Calculated properties

Calculations on ferroelectric orthorhombic HfO2 (+2% uniaxial deformation along [100], cell otherwise fixed) with PBE (remark: doubtful) yield an energy relative to the unstrained cell of 3.921 meV/atom.
With PET-OMat-S (machine-learned potential), we obtain for ilmenite-type MnGeO3 in R-3 (+2.4% biaxial strain in the (0001) plane, other dimensions held) an energy relative to the unstrained cell of 16.15 meV/atom and a mean in-plane stress, positive in tension of 9.335 GPa.
Calculations on Zn2ZrTiO6 in C2/m ((001)-plane biaxial strain: +1%) with PBE yield an energy relative to the unstrained cell of 1.729 meV/atom and a mean in-plane stress, positive in tension of 2.145 GPa.
Calculations on In6AsSb5 in P3m1 (+3% biaxial strain parallel to (0001), zero out-of-plane strain) with PET-OMat-S (machine-learned potential) yield an energy relative to the unstrained cell of 17.26 meV/atom and a mean in-plane stress, positive in tension of 2.388 GPa.